| Crystal | Symmetry | System | Functional | Remark | Result | observed |
|---|---|---|---|---|---|---|
| SrRbCl2Br (100) | P4/mbm | 7.6 Å thick film | HSE06 | - | surface energy 0.20 J/m2 | - |
| CuYSb2 (100) | P4/nmm | 4.3 Å thick film | PBEsol | - | surface energy 0.88 J/m2 | - |
| Sc3Y5Sb8 | R-3m | neutral antisite Sc on the Y sublattice (site 1 of 3), vs. pure elements, 32 atoms/cell | SevenNet-0 (machine-learned potential) | - | defect formation enthalpy ΔH_f 0.26 eV | - |
| InLa7 | Fm-3m | neutral antisite In on the La sublattice (next to 2 In and 10 La), 32-atom supercell | HSE06 | - | electronic density of states near the Fermi level (within about 0.4 eV) 1.152 states/eV per atom | - |
| NiN2S2 | C2/m | neutral N monovacancy, vs. pure elements, 35 atoms/cell | LDA | doubtful: it includes the strain energy of another functional's geometry | defect formation enthalpy ΔH_f 2.29 eV | - |
| Zr5S2Se8 | P-1 | As substituting for S, 1 in 4 | MACE-MPA-0+D3(BJ) (machine-learned potential) | - | substitution energy E_sub 2.29 eV | - |
| Ag3Te (100) | I4/mmm | 10.7 Å thick film | r²SCAN | - | electronic density of states near the Fermi level (within about 0.2 eV) 0.155 states/eV per atom | - |
| MoFeO4Cl | P4/nmm | 2D form, 2 monolayers | rev-vdW-DF2 | not the ground state | net spin moment 0.71 μB per atom | - |
| K2SCl6 (001) | C2/m | 11.1 Å thick film | PBEsol | - | EA 4.18 eV | - |
| HgHI | P1 | 2D form, 1-layer-thick film | GLLB-SC | doubtful | hole eff. mass (directional harmonic avg.) 3.418 m_0 | - |
| Ga5Au3La2 | P-4m2 | - | SCAN+rVV10 | - | electronic density of states near the Fermi level (within about 0.4 eV) 0.430 states/eV per atom | - |
| ordered Mg0.5Zn0.25Cd0.25S | Cm | - | r²SCAN | - | volume per atom 22.5 Å³/atom | - |
| θ-Ga2Cu | - | Si incorporated on the Ga sublattice, Si doping level: 25% | LDA | - | electronic density of states near the Fermi level (within about 0.4 eV) 0.251 states/eV per atom | - |
| ordered W0.5Mo0.5GeSi | Amm2 | neutral antisite Ge on the Si sublattice (next to 3 Ge, 3 Mo, 2 Si and 2 W), vs. pure elements, 36 atoms/cell | AM05 | doubtful: it includes the strain energy of another functional's geometry | defect formation enthalpy ΔH_f 0.57 eV | - |
| Sc2Co2Si | C2/m | neutral Si vacancy, 35-atom cell, from the pure elements | HSE06 | doubtful: it includes the strain energy of another functional's geometry | defect formation enthalpy ΔH_f 3.69 eV | - |
| Rh2O3(II)-type iron(III) oxide (100) | Pbcn | 13.8 Å thick film | r²SCAN | - | surface energy 0.95 J/m2 | Fe2O3 (R-3c): mean surface energy = 1.35 J/m² (300 K) |
| Ti2GaSi3 | Amm2 | - | PET-OMAD-S (machine-learned potential) | - | incompressibility 127 GPa | - |
| calcium hexafluoroplumbate (CaPbF6) | Fm-3m | vanadium incorporated on the Pb sublattice, 1 of 4 replaced | HSE06 | doubtful: it includes the strain energy of another functional's geometry | substitution energy E_sub -5.46 eV | - |
| Hf2MoRu | P4/mmm | Mn substituting for Ru, 1 in 8 | r²SCAN+rVV10 | - | electronic density of states near the Fermi level (within about 0.4 eV) 0.890 states/eV per atom | - |
| IrPdCuGa | F-43m | (110) surface, 6.3 Å film | r²SCAN+SOC | doubtful: it includes the strain energy of another functional's geometry | surface energy 1.76 J/m2 | - |
| GaV2C (11-20) | R-3m | 8.7 Å thick film | r²SCAN | - | surface energy 2.59 J/m2 | - |
| ordered Cd0.6Zn0.4S | - | (100) surface slab, thickness ≈ 8 Å, indexed as {110} in the underlying cubic cell | sX-LDA | - | VBM depth below vacuum 6.78 eV | - |
| PdPtCo3 | R3m | - | EAM (force field) | - | C44 56.11 GPa; Poisson's ratio (Voigt–Reuss–Hill average) 0.356; speed of sound (longitudinal, polycrystalline) 4.718 km s⁻¹; shear sound speed (polycrystalline) 2.233 km s⁻¹; Debye temperature from elastic constants 320.4 K | - |
| Mo2Nb3HfN6 | P3m1 | - | HSE06 | - | electronic density of states near the Fermi level (within about 0.4 eV) 0.314 states/eV per atom | - |
| Sn7Au2Ni4 (100) | C2/m | 19.7 Å thick film | WC | - | WF 4.38 eV | - |
| AuScSi (11-20) | P-6m2 | 8.4 Å thick film | PET-MAD-S 1.6 (machine-learned potential) | - | surface energy 1.54 J/m2 | - |
| GaBaLiP2 (001) | C2/m | 8.3 Å thick film | PBEsol | - | EA 2.48 eV | - |
| PbSnAl2Ti12 | P3m1 | - | r²SCAN | - | formation energy from the elements -0.26 eV/atom | - |
| Al5Rh6Ti | Cmmm | - | HISS | - | electronic density of states near the Fermi level (within about 0.4 eV) 0.334 states/eV per atom | - |
| PbSnZnCdAs4 | I-4 | - | HSE06 | doubtful: it includes the strain energy of another functional's geometry | mixing energy relative to CdZnSn2As4 and CdZnPb2As4 in the I-4 structure 2.929 meV/atom | - |
| Zn4Mg6Ba | P-6m2 | - | HSEsol | - | calculated E_gap 0.00 eV | - |
| Rh4GaAl3 | P4/mmm | - | r²SCAN | - | electronic density of states near the Fermi level (within about 0.4 eV) 0.341 states/eV per atom | - |